K4ZnP2 (space group R-3m), (11-20) surface, 11.2 Å film | HSE06@PBE | calculated electronic band gap: 1.22 eV
FeB-type HfSi (001), 7.8 Å thick | GGA-PBEsol | electron work function: 4.09 eV